Computed values

1. indium monotelluride in P63/mmc, freestanding sheet, 2-layer-thick film: DFT-r2SCAN electron affinity χ 4.05 eV
2. MgZnSe2 in P3m1: PBE0@PBE calculated electronic band gap 3.20 eV
3. SiGe in Pm: DFT-PBE calculated maximum gap around the Fermi energy 0.318 eV, calculated energy separation between the highest filled and lowest empty states 0.318 eV; vs observed: Si0.5Ge0.5 (alloy, amorphous): optical gap 1.45 eV (film, hydrogenated a-Si,Ge:H, about 50 at.% Ge, glow discharge, Tauc plot)
4. SnSi2Ge3 in Cmc21: PW91 (remark: doubtful: it includes the strain energy of another functional's geometry) energy relative to the composition-weighted average of SiGe and SnGe in their P63mc forms 10.52 meV atom⁻¹
5. Mg2Ni(101) slab in I4/mcm, 5.9-Å-thick slab: DFT (LDA) work function φ 3.95 eV
6. orthorhombic iron tetraboride(010) slab, 10.5-Å-thick slab: DFT-r2SCAN density of electronic states g(E) within roughly 0.2 eV on either side of the Fermi level 0.269 states/eV per atom
7. 2H-niobium disulfide, freestanding sheet, 4-layer-thick film: rVV10 density of electronic states g(E) within roughly 0.2 eV on either side of the Fermi level 0.956 states/eV per atom
8. PdNiGeSi(110) slab in Pmm2, 9.3-Å-thick slab: DFT-PBEsol density of electronic states g(E) within roughly 0.2 eV on either side of the Fermi level 0.275 states/eV per atom
9. MgZn5S4Te2 in P3m1, neutral Zn vacancy (site 5 of 5), 36-atom cell: DFT-PBEsol calculated maximum gap around the Fermi energy 0.885 eV, calculated energy separation between the highest filled and lowest empty states 0.000 eV
10. germanium nitride in I-43d, oxygen dopant on a nitrogen site (ON), site fraction 1/16: SevenNet-0 (machine-learned potential) energy of substitution -1.65 eV
11. bcc iron(001) slab, 7.0-Å-thick slab: DFT-PBEsol density of electronic states g(E) within roughly 0.2 eV on either side of the Fermi level 1.238 states/eV per atom, spin polarization around the Fermi energy -25.38 %, highest spin moment of any atom 2.855 μB
12. Y2ScInN4 in P4mm: DFT-PBEsol (remark: without LO-TO splitting) highest optical phonon frequency at Γ 606 cm^-1
13. ZrMn4Al8 in I4/mmm: PET-OMat-S (machine-learned potential) E_form -0.36 eV per atom
14. TaWN2 in Pmm2, carbon dopant on a nitrogen site (CN) (next to 2 Ta and 4 W), 8.33% C-doped: DFT-r2SCAN density of electronic states g(E) within roughly 0.4 eV on either side of the Fermi level 0.342 states/eV per atom
15. 4H-silicon carbide, aluminum dopant on a silicon site (AlSi) (site 2 of 2), site fraction 1/16: PBE+D3(BJ) calculated maximum gap around the Fermi energy 2.264 eV, calculated energy separation between the highest filled and lowest empty states 0.000 eV; vs observed: undoped SiC (4H, P63mc): band gap 3.26 eV (indirect)
16. TaMoN2 in P-3m1: SevenNet-0 (machine-learned potential) E_form -0.68 eV per atom
17. InAlAsBi in No. 25, neutral Bi antisite on the Al site, relative to the pure elements, supercell of 32 atoms: SCAN (remark: doubtful: it includes the strain energy of another functional's geometry) ΔEf 1.39 eV
18. Sn2GeSi3N8 in C2, neutral germanium on the tin site (GeSn), pure-element reservoirs, 28-atom supercell: DFT-PBE ΔEf -0.67 eV
19. cadmium diphosphide in I4122, silver dopant on a cadmium site (AgCd), 12.5% Ag-doped: DFT-r2SCAN a-axis lattice constant 7.726 Å, c 4.468 Å, mean dopant–neighbour distance over the 4 closest atoms 2.563 Å, relative change in volume per atom -0.879 %
20. HfZrN2 in P-6m2: DFT-PBEsol E_form -1.94 eV per atom
21. tungsten mononitride(10-10) slab in P63mc, 5.0-Å-thick slab: DFT-r2SCAN (remark: doubtful: the cells may differ in a second way, such as a distortion that only some of them made, so their differences needn't come from the stated change) work function φ 4.89 eV; vs observed: WN (phase not stated): work function 5 eV (capacitor top electrode material)
22. TaWMoN3 in P3m1, neutral Ta vacancy, 24-atom cell: DFT (LDA) density of electronic states g(E) within roughly 0.4 eV on either side of the Fermi level 0.358 states/eV per atom
23. InGaAl2P4 in Cm: DFT-PBE a-axis lattice constant 13.18 Å, b lattice parameter 3.967 Å, c 6.877 Å, density 3.400 g cm⁻³, average nearest-neighbor distance 2.397 Å, lattice angle β of the conventional cell 100.0 °
24. GeSi3O8 in Cmmm, neutral fluorine at an interstitial site (F_i), pure-element reservoirs, 24-atom supercell: DFT-PBE ΔEf 4.30 eV